Formula; Symmetry; System; measured; Theory; Result
Tl₃VSe₄; I-43m; -; -; DFT-r2SCAN; "density 6.79 g/cm^3; E_hull (compound itself excluded from the hull) -65 meV per atom; atomization energy per atom 3.29 eV/atom"
Pb₂GaCl₇; Pmn2₁; -; -; r2SCAN+rVV10; "density 4.26 g/cm^3; E_hull (compound itself excluded from the hull) 15 meV per atom; atomization energy per atom 3.26 eV/atom"
CrO3; C2/m; -; "CrO3 (Ama2): cohesive energy 1733.6 kJ/mol (298.15 K, atomisation enthalpy at 298 K); CrO3 (orthorhombic, Ama2): density 2.81 g/cm³"; r2SCAN+rVV10; "density 3.49 g/cm^3; E_hull (compound itself excluded from the hull) 76 meV per atom; atomization energy per atom 4.70 eV/atom"
Sc₃BePb; Pm-3m; -; -; DFT-r2SCAN; "density 5.21 g/cm^3; E_hull (compound itself excluded from the hull) 234 meV per atom; atomization energy per atom 3.87 eV/atom; density of states at the Fermi energy 0.88 per eV per atom"
Pt3B; P63/mcm; -; -; DFT-r2SCAN; "density 18.22 g/cm^3; atomization energy per atom 6.03 eV/atom; density of states at the Fermi energy 0.33 per eV per atom"
Ce2RuAl3; R-3m; -; -; DFT-PBE; "largest atomic magnetic moment 0.30 μ_B; μ0M 0.06 T; absolute DOS spin polarization at EF 39 %; min(E_non-FM) − EFM 1 meV per magnetic atom"
lithium hexafluorosilicate; P2₁2₁2; -; -; DFT-PBE; calculated min. direct gap 8.09 eV
Zr₅Si₃B; P6₃/mcm; -; -; DFT-r2SCAN; E_f -0.87 eV/atom
SrLaCuO₄; I4mm; -; -; DFT-HSE06; net magnetization 0.00 μ_B/atom
Zr₂Mn₃P; P6₃/mmc; double counting: fixed, kelvin: 600; -; PBEsol+DMFT at 600 K with a fixed double counting; minimum of the magnetic-ion character at the VBM and at the CBM (DMFT, 0 if gapless or if the gap is set by a wide band) 0.0 %
NaCuNi₂O₆; C2/m; -; -; DFT-r2SCAN; volume per atom 12.6 Å^3/atom
In2Pa(PF6)F6; R-3; -; -; DFT-r2SCAN; "density 4.56 g/cm^3; atomization energy per atom 4.61 eV/atom"
Eu₂IBrF₂; P2₁/m; -; -; r2SCAN+rVV10; "largest atomic magnetic moment 6.76 μ_B; μ0M 1.16 T; min(E_non-FM) − EFM 0.0 meV per magnetic atom"
ScIrGe; Pnma; -; -; DFT-PBE; volume per atom 16.9 Å^3/atom
Li2Ni7; P-31m; -; -; DFT-r2SCAN; min(E_non-FM) − EFM 26 meV per magnetic atom
BiCuS₂; P2₁/m; -; BiCuS2 (Pnma): formation enthalpy -138.2 kJ/mol (298 K, EMF); HSE06+D3; E_f -0.28 eV/atom